orthorhombic Ba3Pd6In5 (No. 71) by r2SCAN => defect-free London length λL calculated with r2SCAN, including the spin-orbit correction if any 67 nm, intrinsic coherence length ξ0 (r²SCAN, SOC-corrected where applicable) 505 nm, λ⟨ω²⟩ (r2SCAN, with any SOC correction) 51 meV², r2SCAN logarithmically averaged phonon energy ħω_log, with the spin-orbit coupling correction if any 7.3 meV, clean-limit depairing current density 4.4 MA/cm²
orthorhombic Zr3GeN (No. 63) by r2SCAN => defect-free London length λL calculated with r2SCAN, including the spin-orbit correction if any 71 nm, intrinsic coherence length ξ0 (r²SCAN, SOC-corrected where applicable) 1915 nm, λ⟨ω²⟩ (r2SCAN, with any SOC correction) 303 meV², r2SCAN logarithmically averaged phonon energy ħω_log, with the spin-orbit coupling correction if any 22.9 meV
orthorhombic Ba3Ga2Ge2 (No. 71) by r2SCAN => defect-free London length λL calculated with r2SCAN, including the spin-orbit correction if any 107 nm, intrinsic coherence length ξ0 (r²SCAN, SOC-corrected where applicable) 3358 nm, λ⟨ω²⟩ (r2SCAN, with any SOC correction) 53 meV², logarithmic average phonon frequency ω_log 10.1 meV
orthorhombic Sr3Cu2Si3 (No. 63) by r2SCAN => defect-free London length λL calculated with r2SCAN, including the spin-orbit correction if any 91 nm, intrinsic coherence length ξ0 (r²SCAN, SOC-corrected where applicable) 902 nm, λ⟨ω²⟩ (r2SCAN, with any SOC correction) 178 meV², r2SCAN logarithmically averaged phonon energy ħω_log, with the spin-orbit coupling correction if any 16.1 meV
tetragonal Sr2Pd4As3 (No. 119) by r2SCAN => defect-free London length λL calculated with r2SCAN, including the spin-orbit correction if any 68 nm, intrinsic coherence length ξ0 (r²SCAN, SOC-corrected where applicable) 1959 nm, λ⟨ω²⟩ (r2SCAN, with any SOC correction) 79 meV², r2SCAN logarithmically averaged phonon energy ħω_log, with the spin-orbit coupling correction if any 10.9 meV, clean-limit depairing current density 1.11 MA/cm²
SbTe2Se6 (C2/m) by Eliashberg theory (on r2SCAN's linear response, with PBEsol's spin-orbit correction) => defect-free London length λL calculated with r2SCAN, including the spin-orbit correction if any 151 nm, intrinsic coherence length ξ0 (r²SCAN, SOC-corrected where applicable) 58 nm, λ⟨ω²⟩ (r2SCAN, with any SOC correction) 68 meV², r2SCAN logarithmically averaged phonon energy ħω_log, with the spin-orbit coupling correction if any 7.0 meV
rock-salt ScSe (Fm-3m), spin-orbit: if heavy by r2SCAN => defect-free London length λL calculated with r2SCAN, including the spin-orbit correction if any 51 nm, r2SCAN pairing gap variation over the Fermi surface, with spin-orbit correction if any 62 %, clean-limit depairing current density 123.35 MA/cm²
tetragonal LaRh3P (No. 107) by r2SCAN => defect-free London length λL calculated with r2SCAN, including the spin-orbit correction if any 70 nm, intrinsic coherence length ξ0 (r²SCAN, SOC-corrected where applicable) 2060 nm, λ⟨ω²⟩ (r2SCAN, with any SOC correction) 132 meV², logarithmic average phonon frequency ω_log 13.6 meV
Zr3Mo3P2N (P-62m) by r2SCAN => defect-free London length λL calculated with r2SCAN, including the spin-orbit correction if any 105 nm, intrinsic coherence length ξ0 (r²SCAN, SOC-corrected where applicable) 407 nm, λ⟨ω²⟩ (r2SCAN, with any SOC correction) 253 meV², r2SCAN logarithmically averaged phonon energy ħω_log, with the spin-orbit coupling correction if any 20.6 meV